DFT results

According to r2SCAN+rVV10, a bilayer of WSSe (Se-W-S from the bottom) on MoSe2 midway between AbA BaB and AbA CbC stacking (sites lettered from the bottom, anions in capitals, strained to a common lattice) (remark: not checked against measurements) has a relative energy with respect to AbA BaB stacking of 23.37 meV per unit cell, an interlayer distance between facing atomic planes of 3.422 Å and a Δφ (electrostatic potential in vacuum, above minus below) of -672.1 mV.
According to HSE06-D3(BJ) on r2SCAN+rVV10 geometries, a bilayer of WSSe (S-W-Se from the bottom) on MoSSe (Se-Mo-S from the bottom) midway between AbA BaB and AbA CbC stacking (stacking listed bottom to top, anions in uppercase, layers strained to a common in-plane lattice constant) (remark: not checked against measurements; sensitive to the layer spacing, which this method didn't relax) has a relative energy with respect to AbA BaB stacking of 26.52 meV per unit cell.
At the r2SCAN+rVV10 level, a bilayer of WSSe (S-W-Se from the bottom) in AbA CbC stacking (atomic planes listed from the bottom, A/B/C for anions and a/b/c for cations) (remark: not checked against measurements) shows a relative energy with respect to AbA BaB stacking of 19.91 meV per unit cell, a Δφ (electrostatic potential in vacuum, above minus below) of 1355.0 mV and a bottom-to-top interlayer electron transfer Δn of 2.36 ×10¹² cm⁻².
At the HSE06-D3(BJ) on r2SCAN+rVV10 geometries level, a bilayer of WSSe (S-W-Se from the bottom) on WSe2 midway between AbA BaB and AbA CbC stacking (stacking listed bottom to top, anions in uppercase, layers strained to a common in-plane lattice constant) (remark: not checked against measurements; sensitive to the layer spacing, which this method didn't relax) shows a relative energy with respect to AbA BaB stacking of 36.49 meV per unit cell.